Simulation summary

Zr21S8(110) (space group I4/m, No. 87) by r2SCAN => surface energy 1.55 J/m2
Au2Pt2Ru (space group R-3m, No. 166) by r2SCAN => shear modulus 50 GPa, Young's modulus 138 GPa